Ag$_{2}$GaAlO$_{4}$ (space group P$\bar{3}$m1, No. 164) | r2SCAN | energy of formation: -1.79 eV/atom
Sr$_{3}$Si$_{2}$As$_{4}$ (space group C2/c, No. 15) | r2SCAN | energy of formation: -1.00 eV/atom
YZr$_{3}$N$_{4}$ (space group R$\bar{3}$m, No. 166) | r2SCAN | energy of formation: -1.95 eV/atom
Zr$_{2}$B (space group R$\bar{3}$m, No. 166) | r2SCAN | energy of formation: -0.37 eV/atom